Within MACE-MPA-0 (machine-learned potential), Ti3CN2 in P-3m1 is found to have a bulk modulus of 273 GPa. Within MACE-MPA-0 (machine-learned potential), Fe5Co4Ni in P4/mmm is found to have a bulk modulus of 198 GPa. Cd2MgSeTe2 in P3m1 was studied in PET-OMat-S (machine-learned potential), where its bulk modulus equals 37 GPa. Within GFN1-xTB (tight binding), Bi2SnSe4 in Cmme is found to have a bulk modulus of 80 GPa. CaCdF4 in Cmmm was studied in DFT-PBEsol, where its bulk modulus equals 77 GPa. Within MACE-MPA-0 (machine-learned potential), Sn3S2Se in P-3m1 is found to have a bulk modulus of 53 GPa. MoHfN2 in P4/mmm was studied in PET-OMAD-S (machine-learned potential), where its bulk modulus equals 321 GPa. Within PET-OMAD-S (machine-learned potential), YSc2N3 in Immm is found to have a bulk modulus of 188 GPa. Ga3P2Sb in P3m1 (lattice parameters set to In3P2Sb values) was studied in DFT (r2SCAN), where its bulk modulus equals 19 GPa. AgCuSn2 in Pmma was studied in SevenNet-l3i5 (machine-learned potential), where its bulk modulus equals 63 GPa. Within DFT-PBEsol, anti-Ruddlesden–Popper Ba4As2O is found to have a bulk modulus of 43 GPa. Within DFT-PBEsol, In2Al2PBi3 in Pmm2 is found to have a bulk modulus of 45 GPa.